Computed values

In₁₅MnSb₈P₈ in C2 / HSE06 / calculated electronic band gap 0.0 eV
Hf₄SrN₆ in Cmcm / DD-r²SCANH with spin-orbit coupling / calculated electronic band gap 1.5 eV